transition state of the gas-phase protolysis Si(CH3)(N(CH3)2)(OCH3)2 + CH3OH → Si(N(CH3)2)(OCH3)3 + CH4, on the singlet potential energy surface
functional: ωB97X-D3(BJ)
bond-breaking Si···C distance: 2.19 Å
Si-C Mayer bond order (breaking bond): 0.64
bond-breaking H···O distance: 1.20 Å
H-O Mayer bond order (breaking bond): 0.39
length of the developing silicon–oxygen bond: 1.85 Å
Mayer's bond order for the nascent silicon-oxygen bond: 0.71

first TS of aqueous Si–C bond scission in the low-k OSG cluster model Si(OH)F2–CH3 by the NH2O⁻ anion, 3 further explicit waters, etchant at 1 mol/L, associative path; at this point: 2 Si-O bonds form and H transfer
functional: B3LYP-D4/C-PCM
d(Si–C) for the bond to the leaving group: 1.872 Å
imaginary-mode frequency νi (magnitude): 159 cm^-1

the first intermediate in the aqueous cleavage of the Si-C bond of SiF3-C6H5 (a cluster model of a low-k film, as made or after a plasma) by HF2⁻, 3 further explicit waters, etchant at 1 mol/L, associative path; at this point: adduct
functional: B3LYP-D4/C-PCM
d(Si–C) for the bond to the leaving group: 1.871 Å

vapor-phase ligand metathesis of SnH3(CH3) with SiH4 giving SnH4 and SiH3CH3
functional: ωB97X-D3(BJ)
length of the newly formed Si–C bond in the second product: 1.87 Å
Si–C Mayer bond order in the second product (new bond): 1.10
partial atomic charge of silicon in the second product (Hirshfeld method): 0.31 e

first-order saddle point on the gas-phase ligand-exchange pathway from Pt(CH2CHCH2)2 + SiCl(CH3)3 to Pt(CH2CHCH2)Cl + Si(CH2CHCH2)(CH3)3, step 1 of the 2-step singlet mechanism
functional: ωB97X-D3(BJ)
Si–C distance (bond formed in the reaction): 3.57 Å
bond order (Mayer) of the Si–C bond formed on going from reactants to products: 0.00

the second transition state in the aqueous cleavage of the Si-C bond of Si(OH)3-CH2F (a cluster model of a low-k film, as made or after a plasma) by HF2⁻, 3 further explicit waters, etchant at 1 mol/L, associative path; at this point: Si-C breaks and H transfer
functional: B3LYP-D4/C-PCM
d(Si–C) for the bond to the leaving group: 2.344 Å
imaginary-mode frequency νi (magnitude): 701 cm^-1

first transition state in the aqueous cleavage of the Si-C bond of Si(OH)3-CH2F (a cluster model of a low-k film, as made or after a plasma) by F⁻, 3 further explicit waters, etchant at 1 mol/L, associative path; at this point: Si-F forms
functional: B3LYP-D4/C-PCM
d(Si–C) for the bond to the leaving group: 1.893 Å
imaginary-mode frequency νi (magnitude): 109 cm^-1
r(Si–F, forming): 2.253 Å
∠(incoming group···central atom–leaving group): 78 °

first transition state in the aqueous cleavage of the Si-C bond of Si(OH)3-CH2Si(OH)3 (a cluster model of SiC or SiCO) by water, 3 further explicit waters, in pure water, associative path; at this point: Si-O forms and 2 H transfers
functional: B3LYP-D4/C-PCM
d(Si–C) for the bond to the leaving group: 1.898 Å
imaginary-mode frequency νi (magnitude): 616 cm^-1
r(Si–O, forming): 1.820 Å
∠(incoming group···central atom–leaving group): 92 °

the transition state of the gas-phase silylation Ti(CH3)2Cp2 + Si2H6 → Ti(SiH3)(CH3)Cp2 + SiH3CH3, singlet path
functional: ωB97X-D3(BJ)
length of the developing silicon–carbon bond: 1.90 Å
Mayer's bond order for the nascent silicon-carbon bond: 0.95

the transition state of the gas-phase ligand exchange W(CH3)6 + SiH2Cl2 → W(CH3)5Cl + SiH2ClCH3, singlet path
functional: ωB97X-D3(BJ)
length of the developing silicon–carbon bond: 2.10 Å
Mayer's bond order for the nascent silicon-carbon bond: 0.71

intermediate in the aqueous cleavage of the Si-C bond of SiF3-CH2OH (a cluster model of a low-k film, as made or after a plasma) by water, 3 further explicit waters, in pure water, associative path; at this point: adduct
functional: B3LYP-D4/C-PCM
d(Si–C) for the bond to the leaving group: 1.891 Å
length of the new Si-O bond: 1.690 Å
entering group–reaction centre–leaving group bond angle: 121 °